Simulation summary

| crystal | system | functional | remark | defect-induced shift in the Si 2p binding energy of the same atom [eV] |
|---|---|---|---|---|
| SiO$_2$/Si(111) | Si atom (bonded to 1 H at 1.50 Å, 1 O at 1.75 Å and 3 Si at 2.35 to 2.54 Å; bonded to the added H; 0.4 Å into the Si from the interface) at interstitial H (charge -1; 0.6 Å into the amorphous SiO2 from the interface) in a stack | HSE06 ΔSCF | atoms' shifts narrowly missed their lab check; one small model of the interface; the frozen core made Si's shifts 12% too large in test molecules | -0.90 |